{"compound": "GeSiN2S", "space_group": "P-1", "method": "r2SCAN+rVV10", "volume [Å³ per atom]": 14.9}
{"compound": "BaHfWO6", "space_group": "P312", "method": "DFT (r2SCAN)", "volume [Å³ per atom]": 15.8}
{"compound": "Fe17Ti6O32", "space_group": "P1", "method": "r2SCAN+U", "volume [Å³ per atom]": 11.3}
{"compound": "RhO(OH)", "space_group": "P2_1/m", "system": "spin-paired calculation", "method": "r2SCAN+rVV10", "volume [Å³ per atom]": 9.2}